DFT results

We ran RPBE on rescaled r2SCAN geometries on a self-supporting film (orientation (100), thickness 0.39 nm) of Ir (Fm-3m) (2 atomic layers thick, [011] transport direction, T = 300 K) (remark: not checked against measurements; the relaxation wasn't fully converged; functionals differ widely on its moments) and found that its ballistic conductance per unit width is 10.7 G₀/nm, its specific ballistic conductance Gb/A is 2.14 ×10¹⁵ S/m², its ballistic G/A as a fraction of the bulk value is 1.07, its ratio of electrical conductivity to that of the bulk for a common constant relaxation time is 0.725 and its majority-spin ballistic conductance fraction G_maj/(G_maj + G_min) is 46 %.